DFT results

crystal	system	theory	remark	result
Rh(PF3)4 adsorbed on the Rh(111) surface	-	optB88-vdW//rev-vdW-DF2	the same calculation in rev-vdW-DF2 missed its lab check; some starts fell apart, so it may be short-lived	formation energy (reference phases: Rh(s), HF(g), PH3(g), H2(g)) -10.00 eV
Cl dopant at the O site of amorphous In-Zn-O with cation ratio In:Zn = 5:1	O site with O–In bonds of 2.09, 2.10 and 2.16 Å before defect formation, εF at the CBM, μ = ½E(Cl2) and ½E(O2)	r²SCAN	a learned potential made the glass; not checked against measurements; one site in one model; may include the glass's own relaxation; includes a lasting rearrangement of the glass	defect formation energy E^f[X^q] for q = +1 0.91 eV
Ti(CH3)Cl on the N/Ti-terminated (100) surface of TiN	-	r2SCAN+rVV10//rev-vdW-DF2	the same calculation in rev-vdW-DF2 missed its lab check	formation energy (reference phases: Ti(s), CH4(g), HCl(g), H2(g)) -1.72 eV
atomic Cu adsorbed on Al-terminated θ-CuAl2(001)	-	rev-vdW-DF2	this method missed its lab check; the surface itself rearranges	formation energy with solid elemental Cu as reference 0.40 eV
atomic hydrogen adsorbed on IrAl(110) exposing both Al and Ir atoms	-	RPBE//rev-vdW-DF2	the same calculation in rev-vdW-DF2 missed its lab check	formation energy relative to H2(g) -0.52 eV
CH2CC on the (0001) surface of ruthenium precovered with 3.9 CN species per nm²	in-plane cell area 1.02 nm²	RPBE//rev-vdW-DF2	the same calculation in rev-vdW-DF2 missed its lab check on clean surfaces; the layer rearranges into a higher form than its reference, and a lower one may exist	formation energy referenced to gas-phase CH4 and H2 4.56 eV; adsorption energy relative to that on the clean surface (positive = destabilized) 0.51 eV
Ru(CH3NC(CH3)NCH2) adsorbed on Ru/Si-terminated CsCl-type RuSi(110)	-	optB88-vdW//rev-vdW-DF2	the same calculation in rev-vdW-DF2 missed its lab check	formation energy (reference phases: Ru(s), CH4(g), NH3(g), H2(g)) 4.84 eV
CH2NH2* on the Si-terminated RhSi(011) surface (MnP structure type, axes b < a < c)	-	optB88-vdW//rev-vdW-DF2	the same calculation in rev-vdW-DF2 missed its lab check	formation energy (gas-phase references: CH4, NH3, H2) 0.42 eV
N_O in a-InGaZnO4 (cooling rate 3 K/ps)	O site with O–In bonds of 2.06, 2.09 and 2.10 Å before defect formation, εF at the CBM, μ = ½E(N2) and ½E(O2)	HSE06	a learned potential made the glass; not checked against measurements, and a related check on crystals missed; a single hole may be bound too weakly; one site in one model	defect formation energy E^f[X^q] for q = 0 4.66 eV
interstitial hydrogen near the GeO2/Ge(001) heterointerface	1.7 Å into the amorphous GeO2 from interface 1, bonded to 1 O at charge +1, bonded to 1 H at charge -1, Fermi level at the VBM of Ge, against H2 molecules	HISS	one site in one model; its rebonding leaves an atom further out short of a bond; the defect moves or rebonds away from this site; its depth differs with its charge; not checked against measurements	E^f (q = -1) 1.17 eV
CH3CH2CH2CH adsorbed on the TiSi2 (131) facet terminated by silicon and titanium (C54 structure, a axis shortest, c axis longest)	-	optB88-vdW//rev-vdW-DF2	the same calculation in rev-vdW-DF2 missed its lab check	formation energy referenced to gas-phase CH4 and H2 1.82 eV
a-Ga-Zn-O (Ga:Zn = 5:1) containing an O_i defect	site hosting a peroxo group at defect charge 0, each O bound to two Ga (2.06, 2.07 Å for one and 1.93, 2.06 Å for the other), Fermi level at the bottom of the conduction band, with respect to 1/2 O2	DD-PBE0	a learned potential made the glass; not checked against measurements, and a related check on crystals missed; a single hole may be bound too weakly; one site in one model	defect formation energy E^f[X^q] for q = -1 -0.84 eV
intact N2 molecule in the interstitial space of amorphous In–Ga–Zn oxide (In/Ga/Zn = 2/3/1)	site next to a void, relaxing at q = 0 to an N2 molecule with no N–metal bonds, Fermi level at the CBM, referenced to gas-phase N2	r²SCAN	a learned potential made the glass; not checked against measurements; without dispersion; one site in one model; includes a lasting rearrangement of the glass	defect formation energy E^f[X^q] for q = 0 1.00 eV
CCHCHC(O)CHC adsorbed on the Mo(110) surface	-	r2SCAN+rVV10//rev-vdW-DF2	the same calculation in rev-vdW-DF2 missed its lab check	formation energy (gas-phase references: CH4, H2O, H2) 4.86 eV
Al(C2H5)Cp adsorbed on Al-terminated Al3Ti(110)	-	rev-vdW-DF2	this method missed its lab check	energy of formation from Al(s), CH4(g) and H2(g) 5.96 eV
interstitial O in amorphous In-Ga-Zn oxide (In:Ga:Zn = 1:3:2)	at a site where it rests at charge 0 as a peroxide ion, with O bonded to Ga at 1.96 Å, Zn at 2.13 Å, and O bonded to Ga at 1.94 Å, Ga at 2.19 Å, Fermi level at the conduction band minimum, against ½O2	HISS	a learned potential made the glass; not checked against measurements, and a related check on crystals missed; one site in one model	defect formation energy E^f[X^q] for q = 0 0.50 eV; defect formation energy E^f[X^q] for q = -2 -2.46 eV
SiHN(CH3)2 adsorbed on Ni/Si-terminated NiSi(111)	-	r2SCAN+rVV10//rev-vdW-DF2	the same calculation in rev-vdW-DF2 missed its lab check	formation energy referenced to gas-phase CH4, NH3, SiH4 and H2 -0.02 eV
N_O in amorphous In-Ga-Zn-O (In:Ga:Zn = 4:1:1)	nearest neighbors of the original O atom: Ga (1.98 Å), Zn (2.05 Å), In (2.11 Å), In (2.21 Å), EF = EC, vs. ½N2 and ½O2	HSE06	a learned potential made the glass; not checked against measurements, and a related check on crystals missed; a single hole may be bound too weakly; one site in one model; may include the glass's own relaxation	defect formation energy E^f[X^q] for q = 0 4.99 eV
CH2CCH on the Co/Si-terminated (110) surface of CoSi2	-	r2SCAN+rVV10//rev-vdW-DF2	the same calculation in rev-vdW-DF2 missed its lab check	formation energy referenced to gas-phase CH4 and H2 3.41 eV
AlH2Cp adsorbed on Al-terminated RuAl(100)	-	r2SCAN+rVV10//rev-vdW-DF2	the same calculation in rev-vdW-DF2 missed its lab check	formation energy (against AlH2Cp(g)) -2.69 eV; energy of formation from Al(s), CH4(g) and H2(g) 4.72 eV
CH adsorbed on Mo/Si-terminated tetragonal MoSi2(110)	-	r2SCAN+rVV10//rev-vdW-DF2	the same calculation in rev-vdW-DF2 missed its lab check	formation energy referenced to gas-phase CH4 and H2 0.25 eV
Ir(CH3C(O)CC(CH3)O)(acac)2 adsorbed on Ir(111) precovered with 23.6 B per nm²	1.61 nm² cell, acac: acetylacetonate	RPBE//rev-vdW-DF2	the same calculation in rev-vdW-DF2 missed its lab check on clean surfaces; the surface itself rearranges; the layer rearranges into a higher form than its reference, and a lower one may exist; the search may have missed a lower arrangement of the layer	formation energy (reference phases: Ir(s), CH4(g), H2O(g), H2(g)) 19.56 eV; adsorption energy relative to that on the clean surface (positive = destabilized) -2.63 eV
self-trapped holes (a peroxide at charge +2) in amorphous In-Ga-Zn oxide (In:Ga:Zn = 3:1:2)	on atoms within a few Å of an O site at the top of the valence band, originally bonded to Ga at 1.97 Å, Zn at 1.97 Å, Zn at 2.01 Å, Zn at 2.03 Å, Fermi level at the conduction band minimum, against the perfect film	HISS	a learned potential made the glass; not checked against measurements, and a related check on crystals missed; a single hole may be bound too weakly; one site in one model	defect formation energy E^f[X^q] for q = +1 2.23 eV
CH3NC(CH3)NC adsorbed on the Ni(111) surface	-	r2SCAN+rVV10//rev-vdW-DF2	the same calculation in rev-vdW-DF2 missed its lab check	formation energy (gas-phase references: CH4, NH3, H2) 4.86 eV